{"formula": "gas-phase reaction SiF3(NC4H8) → SiF3 + NC4H8", "case": "NC4H8: pyrrolidino", "xc": "a collision-limit estimate on r2SCAN-D4//PBE0-D3(BJ)", "remark": "not checked against measurements", "log10 of the upper-bound first-order rate constant (s⁻¹) in the high-pressure limit at 200 °C": -25.0, "log10 of the upper-bound first-order rate constant (s⁻¹) in the high-pressure limit at 300 °C": -17.2, "log10 of the upper-bound first-order rate constant (s⁻¹) in the high-pressure limit at 400 °C": -11.8}
{"formula": "the gas-phase reaction CH2F2 → CH2F + F", "xc": "a collision-limit estimate on CCSD(T)//PBE0-D3(BJ)", "remark": "not checked against measurements", "log10 of the upper-bound first-order rate constant (s⁻¹) in the high-pressure limit at 200 °C": -37.0, "log10 of the upper-bound first-order rate constant (s⁻¹) in the high-pressure limit at 300 °C": -27.5, "log10 of the upper-bound first-order rate constant (s⁻¹) in the high-pressure limit at 400 °C": -20.7}
{"formula": "gas-phase reaction AlH2(NEt2) → AlH2 + NEt2", "xc": "a collision-limit estimate on ωB97M-V//PBE0-D3(BJ)", "remark": "not checked against measurements", "log10 of the upper-bound first-order rate constant (s⁻¹) in the high-pressure limit at 200 °C": -24.9, "log10 of the upper-bound first-order rate constant (s⁻¹) in the high-pressure limit at 300 °C": -17.3, "log10 of the upper-bound first-order rate constant (s⁻¹) in the high-pressure limit at 400 °C": -11.9}
{"formula": "gas-phase reaction MoHF5 → MoF5 + H", "xc": "a collision-limit estimate on r2SCAN-D4//PBE0-D3(BJ)", "remark": "not checked against measurements", "log10 of the upper-bound first-order rate constant (s⁻¹) in the high-pressure limit at 200 °C": 1.3, "log10 of the upper-bound first-order rate constant (s⁻¹) in the high-pressure limit at 300 °C": 4.1, "log10 of the upper-bound first-order rate constant (s⁻¹) in the high-pressure limit at 400 °C": 6.0}
{"formula": "gas-phase reaction Cr(CO)5(OH2) → Cr(CO)4(OH2) + CO", "xc": "a collision-limit estimate on r2SCAN-D4//PBE0-D3(BJ)", "remark": "not checked against measurements; a structure keeps a stray imaginary mode", "log10 of the upper-bound first-order rate constant (s⁻¹) in the high-pressure limit at 200 °C": 0.9, "log10 of the upper-bound first-order rate constant (s⁻¹) in the high-pressure limit at 300 °C": 3.8, "log10 of the upper-bound first-order rate constant (s⁻¹) in the high-pressure limit at 400 °C": 5.9}
{"formula": "gas-phase reaction Mo(PhEt)2 → Mo(PhEt) + PhEt", "case": "PhEt: ethylbenzene", "xc": "a collision-limit estimate on ωB97M(2)//PBE0-D3(BJ)", "remark": "not checked against measurements", "log10 of the upper-bound first-order rate constant (s⁻¹) in the high-pressure limit at 200 °C": -22.2, "log10 of the upper-bound first-order rate constant (s⁻¹) in the high-pressure limit at 300 °C": -14.7, "log10 of the upper-bound first-order rate constant (s⁻¹) in the high-pressure limit at 400 °C": -9.4}
{"formula": "the gas-phase reaction SnH3F → SnH3 + F", "xc": "a collision-limit estimate on ωB97M-V//PBE0-D3(BJ)", "remark": "not checked against measurements", "log10 of the upper-bound first-order rate constant (s⁻¹) in the high-pressure limit at 200 °C": -37.0, "log10 of the upper-bound first-order rate constant (s⁻¹) in the high-pressure limit at 300 °C": -27.6, "log10 of the upper-bound first-order rate constant (s⁻¹) in the high-pressure limit at 400 °C": -21.0}
{"formula": "the gas-phase reaction Hf(MeCp)F3 → Hf(MeCp)F2 + F", "xc": "a collision-limit estimate on r2SCAN-D4//PBE0-D3(BJ)", "remark": "not checked against measurements", "log10 of the upper-bound first-order rate constant (s⁻¹) in the high-pressure limit at 200 °C": -54.2, "log10 of the upper-bound first-order rate constant (s⁻¹) in the high-pressure limit at 300 °C": -41.8, "log10 of the upper-bound first-order rate constant (s⁻¹) in the high-pressure limit at 400 °C": -33.1}